Calculated properties

Calculations on Al4V2Y (I4/mmm) with DFT (LDA) yield an electronic DOS in a window of about ±0.2 eV centered on the Fermi energy of 0.634 states/eV per atom.
With DFT-PBEsol, we obtain for K4HClBr2 (P2/m) a formation energy of -1.45 eV atom⁻¹.
Calculations on PbCo6Fe5 (Immm) with DFT-PBEsol yield an electronic DOS in a window of about ±0.4 eV centered on the Fermi energy of 0.923 states/eV per atom, a spin polarization ratio near the Fermi energy of -60.23 % and a maximum site-projected spin moment of 2.809 Bohr magnetons.
Calculations on Cs2PdNiH6 (P-3m1) with DFT-r2SCAN yield a conduction-band effective mass of 0.32 m0.
With AM05, we obtain for CrPt4AuP (P4/mmm) (on the lattice of CrPt4CoP) a net magnetic moment μ of 0.53 Bohr magnetons per atom.
With N12-SX, we obtain for C14H4S12 (P-1) (biaxial ε_∥ = +1.2%, (010) plane) a calculated smallest direct gap of 2.137 eV.
Calculations on Hf2Ir5Mn (Amm2) with DFT-r2SCAN yield a net magnetic moment μ of 0.45 Bohr magnetons per atom.
With DFT-r2SCAN, we obtain for Al2Cu2Pd2TiZr (P-4m2) (under uniaxial strain of +1.5% in the [001] direction) an electronic DOS in a window of about ±0.2 eV centered on the Fermi energy of 0.434 states/eV per atom, an E(ε) − E(0) of 0.868 meV atom⁻¹ and a longitudinal stress in uniaxial tension (+) or compression (−) of 1.119 GPa.
Calculations on AlMn3B4 (Pmmm) (+2% (001) biaxial strain, out-of-plane dimension fixed) with r2SCAN+rVV10 (remark: doubtful) yield an E(ε) − E(0) of 7.758 meV atom⁻¹ and an average in-plane stress (σ_xx + σ_yy)/2 (tensile > 0) of 6.947 GPa.
With BEEF-vdW, we obtain for Ca2MgRh2 (Immm) an electronic DOS in a window of about ±0.2 eV centered on the Fermi energy of 0.468 states/eV per atom.
Calculations on Bi2Te3O10 (C2/c) (biaxial ε_∥ = -1.5%, (001) plane) with DFT-PBEsol yield a calculated smallest direct gap of 2.326 eV.
Calculations on AlPd3SnNi (P-6m2) with RPA@r2SCAN (remark: doubtful: it includes the strain energy of another functional's geometry) yield a formation energy of -0.54 eV atom⁻¹.
With r2SCAN+rVV10, we obtain for CoIrScGe (F-43m) a volume per atom of 14.3 Å3/atom.
With PET-MAD-S 1.6 (machine-learned potential), we obtain for In4P (P-3m1) a lowest zone-centre optic mode frequency (negative when imaginary) of 27.75 cm-1.
With DD-r2SCANH, we obtain for MoRb2OCl5 (I4mm) (+2% (110) biaxial strain, out-of-plane dimension fixed) a maximum site-projected spin moment of 0.946 Bohr magnetons.
With HSE06+D3, we obtain for C5H8S3 (C2/c) (remark: doubtful) a hole conductivity effective mass (directional harmonic mean) of 3.465 m0.
Calculations on IrAsF6 (R-3) with DFT-HSE06 yield a conduction-band effective mass of 0.72 m0.
Calculations on W3In (P4/mmm) with DFT-PBEsol yield an elastic modulus C33 of 259.5 GPa, an elastic modulus C44 of 126.1 GPa, a polycrystalline Poisson's ratio ν (Hill average) of 0.320, a longitudinal wave speed c_L in a polycrystal of 4.431 km/s, a transverse elastic wave velocity in the polycrystal of 2.281 km/s and a θ_D^el of 296.7 K.
With HSE06+D3(BJ), we obtain for C6H6Se6 (P21/c) (in the C6H6S6 lattice) (remark: doubtful) a conduction-band effective mass of 1.19 m0.
Calculations on In2Ga3P4Sb (Cm) (+2.4% uniaxial strain along [010]) with GAM yield a hole conductivity effective mass (directional harmonic mean) of 0.192 m0.
With DFT-PBEsol, we obtain for Ag3FeF7 (Cmmm) a volume per atom of 13.8 Å3/atom.
With LAK, we obtain for Li2SnGeS4 (Cm) a conduction-band effective mass of 0.59 m0.
Calculations on Zr6Ge2N (P-31m) (biaxial ε_∥ = +1%, (11-20) plane) with DFT-PBEsol yield a volume per atom of 20.0 Å3/atom.
With PET-MAD-S 1.6 (machine-learned potential), we obtain for Al2NbVO8 (Pmma) (+2.4% biaxial strain in the (001) plane) an E(ε) − E(0) of 5.112 meV atom⁻¹ and an average in-plane stress (σ_xx + σ_yy)/2 (tensile > 0) of 2.862 GPa.
Calculations on tetragonal perovskite ZrBaS3 with DFT-HSE06 yield a volume per atom of 24.8 Å3/atom.
Calculations on FeMnTi2 (Pm-3m) with DFT (LDA) (remark: doubtful) yield a volume per atom of 12.1 Å3/atom.
With DFT-PBEsol, we obtain for Zn3Hg3Se4Te2 (P3m1) (+3% (0001) biaxial strain, out-of-plane dimension fixed) a calculated electronic band gap of 0.00 eV.
With optB88-vdW, we obtain for AgNCO (R3m) a lowest zone-centre optic mode frequency (negative when imaginary) of 52.13 cm-1.
Calculations on SnPAs2 (R3m) with rVV10 yield a formation energy of 0.15 eV atom⁻¹.
Calculations on Mn3Ge (P63/mmc) with EV93 yield a calculated electronic band gap of 0.00 eV. Experimentally, Mn3Ge (phase not stated) has a band gap of 0 eV (a metal, no gap).
With PBEsol+U, we obtain for Zn7HgS6Se2 (P3m1) a volume per atom of 20.8 Å3/atom.
With v2-sregTM, we obtain for Ni3Pd2Co2 (C2/m) a net magnetic moment μ of 0.91 Bohr magnetons per atom.